Computed values

According to GGA-PBE, MnPbO$_{4}$ (space group #65) (biaxial ε$_{∥}$ = -1.2% on (001) ≡ {001}_tet) has a unit cell dimension a of 6.611 Å, a b lattice parameter of 6.736 Å and a length of lattice vector c of 3.190 Å. At the GGA-PBEsol level, a Cu atom occupying a Co lattice site (Cu$_\text{Co}$) in Heusler InCo$_{2}$Fe (space group #225) (sublattice concentration 1/16) shows a unit cell dimension a of 5.894 Å, a mean dopant-site bond length (CN = 8) of 2.575 Å and a volume change per atom of 0.540 %. According to GGA-PBE, a Pd atom occupying a Co lattice site (Pd$_\text{Co}$) in Ga$_{5}$CoY (space group #123) (sublattice concentration 1/4) has a unit cell dimension a of 4.270 Å, a length of lattice vector c of 6.847 Å, a mean dopant-site bond length (CN = 8) of 2.583 Å and a volume change per atom of 2.188 %. At the r²SCAN level, a C atom occupying a B lattice site (C$_\text{B}$) in RuB2-type OsB$_{2}$ (12.5% C doping) shows a unit cell dimension a of 2.866 Å, a b lattice parameter of 4.657 Å, a length of lattice vector c of 4.106 Å, a mean dopant-site bond length (CN = 3) of 1.748 Å and a volume change per atom of -0.666 %. According to r²SCAN, HgCd$_{2}$SeTe$_{2}$ (space group #156) has a unit cell dimension a of 4.549 Å and a length of lattice vector c of 11.11 Å. According to GGA-PBE, a Sb atom occupying a Te lattice site (Sb$_\text{Te}$) in ordered ZnTe$_{0.25}$S$_{0.75}$ (space group #215) (sublattice concentration 1/4) has a unit cell dimension a of 5.629 Å, a mean dopant-site bond length (CN = 4) of 2.549 Å and a volume change per atom of -0.029 %. According to GGA-PBEsol, ordered Cd$_{0.5}$Hg$_{0.5}$Se$_{0.5}$Te$_{0.5}$ (space group #160) has a unit cell dimension a of 4.466 Å, a length of lattice vector c of 21.81 Å, a ρ of 6.869 g/cm³, a mean distance to the closest neighbouring atom of 2.682 Å and a shortest interatomic distance d$_{min}$ of 2.626 Å. According to GGA-PBE, As substituting for S in MnS (space group Cmc21) (1 in 16) has a unit cell dimension a of 3.854 Å, a b lattice parameter of 6.675 Å, a length of lattice vector c of 6.445 Å, a mean dopant-site bond length (CN = 4) of 2.475 Å and a volume change per atom of 0.186 %. According to GGA-PBEsol, a Nb atom occupying a W lattice site (Nb$_\text{W}$) in a sheet of ordered W$_{0.5}$Mo$_{0.5}$O$_{3}$ (sublattice concentration 1/4) has a unit cell dimension a of 3.739 Å, a b lattice parameter of 3.759 Å, a vertical distance between the top and bottom atoms of 6.412 Å, a mean dopant-site bond length (CN = 5) of 1.931 Å and a relative change in area per atom of 0.565 %. At the GGA-PBE level, Zn substituting for Ga (site 2 of 3) in Ga3Al4As7 (space group Cm) (1 in 9) shows a unit cell dimension a of 7.040 Å, a b lattice parameter of 4.064 Å, a length of lattice vector c of 23.30 Å, a mean dopant-site bond length (CN = 4) of 2.467 Å and a volume change per atom of -0.185 %. At the GGA-PBEsol level, IrPt (space group #166) shows a unit cell dimension a of 2.747 Å, a length of lattice vector c of 13.35 Å, a ρ of 22.12 g/cm³, a mean distance to the closest neighbouring atom of 2.732 Å and a shortest interatomic distance d$_{min}$ of 2.732 Å. According to GGA-PBE, CdHgSTe (space group Pmm2) (under +2% of biaxial strain in the (001) plane ({001} on the underlying tetragonal axes)) has a unit cell dimension a of 4.550 Å, a b lattice parameter of 4.560 Å and a length of lattice vector c of 6.109 Å. According to GGA-PBEsol, a S atom occupying a Se lattice site (S$_\text{Se}$) in ordered CdSe$_{0.5}$Te$_{0.5}$ (space group #156) (sublattice concentration 1/9) has a unit cell dimension a of 4.438 Å, a length of lattice vector c of 7.262 Å, a mean dopant-site bond length (CN = 4) of 2.577 Å and a volume change per atom of -0.671 %. According to GGA-PBEsol, a K atom occupying a Ca lattice site (K$_\text{Ca}$) in CaNa$_{2}$OF$_{2}$ (space group #123) (+1% biaxial strain in the (001) plane (indexed on the ordered cell), 1 in 4) has a unit cell dimension a of 4.693 Å, a length of lattice vector c of 4.577 Å, a mean dopant-site bond length (CN = 6) of 2.467 Å and a volume change per atom of 0.826 %. According to GGA-PBE, a S atom occupying a N lattice site (S$_\text{N}$) (next to 4 Al) in Al$_{2}$Ga$_{3}$InN$_{6}$ (space group #156) (sublattice concentration 1/18) has a unit cell dimension a of 3.286 Å, a length of lattice vector c of 16.12 Å, a mean dopant-site bond length (CN = 4) of 2.320 Å and a volume change per atom of 4.170 %. According to GGA-PBE, an In atom occupying a Si lattice site (In$_\text{Si}$) (site 2 of 3) in Ge$_{11}$Si$_{3}$ (space group #8) (sublattice concentration 1/9) has a unit cell dimension a of 7.012 Å, a b lattice parameter of 4.044 Å, a length of lattice vector c of 23.20 Å, a mean dopant-site bond length (CN = 4) of 2.605 Å and a volume change per atom of 1.400 %. According to PBE+D3(BJ), hexagonal GaTe (space group P63/mmc) has a unit cell dimension a of 4.075 Å, a length of lattice vector c of 16.63 Å, a ρ of 5.481 g/cm³, a mean distance to the closest neighbouring atom of 2.560 Å and a mean interlayer distance of 8.314 Å. Experimentally, it has a = 4.06, c = 16.96 Å (GaS type). Experimentally, GaTe (monoclinic, C2/m) has a density of 5.44 g/cm³. At the PBE+D3(BJ) level, InGaSe2 (space group P-6m2) shows a unit cell dimension a of 3.894 Å and a length of lattice vector c of 16.37 Å. According to GGA-PBEsol, a C atom occupying a N lattice site (C$_\text{N}$) (next to 3 Al and 3 Sc) in Al$_{2}$YSc$_{2}$N$_{5}$ (space group #166) (5% C doping) has a unit cell dimension a of 3.135 Å, a length of lattice vector c of 37.76 Å, a mean dopant-site bond length (CN = 6) of 2.185 Å and a volume change per atom of 0.656 %. According to GGA-PBE, GeSiO4 (space group P-421m) has a unit cell dimension a of 4.348 Å, a length of lattice vector c of 5.604 Å, a ρ of 5.163 g/cm³, a mean distance to the closest neighbouring atom of 1.801 Å and a shortest interatomic distance d$_{min}$ of 1.784 Å. According to GGA-PBEsol, a Te atom occupying a Cl lattice site (Te$_\text{Cl}$) in TiOHCl (space group #25) (25% Te doping) has a unit cell dimension a of 3.077 Å, a b lattice parameter of 2.997 Å, a length of lattice vector c of 5.526 Å, a mean dopant-site bond length (CN = 4) of 2.486 Å and a volume change per atom of 5.960 %. According to GGA-PBEsol, GaIn$_{2}$Sb$_{3}$ (space group #119) has a unit cell dimension a of 4.528 Å, a length of lattice vector c of 19.09 Å, a ρ of 5.641 g/cm³, a mean distance to the closest neighbouring atom of 2.747 Å and a shortest interatomic distance d$_{min}$ of 2.689 Å. According to r²SCAN, a Ga atom occupying a Mg lattice site (Ga$_\text{Mg}$) (site 2 of 2) in ordered Mg$_{0.5}$Zn$_{0.5}$O (space group #12) (sublattice concentration 1/6) has a unit cell dimension a of 15.69 Å, a b lattice parameter of 3.021 Å, a length of lattice vector c of 5.235 Å, a mean dopant-site bond length (CN = 6) of 2.086 Å and a volume change per atom of 2.501 %. According to r²SCAN, L12 Cu3Au (space group Pm-3m) has a unit cell dimension a of 3.737 Å. Experimentally, it has a = 3.745 Å.